crystal; system; method; remark; heat of reaction at 298 K (ΔH) [eV]
the reaction Ni(acac)2(g) + 3/2 HCHO(g) → Ni(s) + 3 C2H2(g) + 11/2 CO(g) + 11/2 H2(g); acac: acetylacetonate; ωB97M(2) with measured sublimation enthalpies; the same calculation in ωB97M-V missed its lab check; 10.91
the reaction 5 Ti(C6H6)2(g) + 3 SiCl4(g) + 6 H2(g) → Ti5Si3(s) + 10 C6H6(g) + 12 HCl(g); -; CCSD(T) with measured sublimation enthalpies and rev-vdW-DF2's formation energy of the solid; -; 3.40
reaction MoO2Cl2(g) + 5/3 BH3(g) → Mo(s) + 2/3 BCl3(g) + BH2OH(g) + H2O(g); -; ωB97M(2) with measured sublimation enthalpies; the same calculation in ωB97M-V missed its lab check; -3.11
reaction Rh(EtCp)(cod)(g) + 30 HCOOH(g) → Rh(s) + 45 CO(g) + 51/2 H2(g) + 15 H2O(g); cod: 1,5-cyclooctadiene; CCSD(T) with measured sublimation enthalpies; -; 25.69
the reaction Ru(hfac)2(CO)2(g) + 6 (CH3)2NNH2(g) → Ru(s) + 6 CH3NCH2(g) + 6 HCN(g) + 6 CO(g) + H2(g) + 12 HF(g); hfac: hexafluoroacetylacetonate; ωB97M(2) with measured sublimation enthalpies; the same calculation in ωB97M-V missed its lab check; 5.21
reaction WOF4(g) + 2 NH3(g) → W(s) + N2(g) + H2O(g) + 4 HF(g); -; ωB97M-V with measured sublimation enthalpies; this method missed its lab check; 2.38
reaction 5 MoH2Cp2(g) + Si3H8(g) → Mo5Si3(s) + 10 CpH(g) + 4 H2(g); -; ωB97M-V with measured sublimation enthalpies and rev-vdW-DF2's formation energy of the solid; this method missed its lab check; -5.76
reaction Ir(hfac)(CO)2(g) + 1/2 SiH(CH3)3(g) → Ir(s) + 1/2 Si(CH3)3(OC(CF3)(CHC(CF3)(O)))(g) + 1/2 Hhfac(g) + 2 CO(g); Hhfac: hexafluoroacetylacetone (enol), hfac: hexafluoroacetylacetonate; CCSD(T) with measured sublimation enthalpies; -; 0.43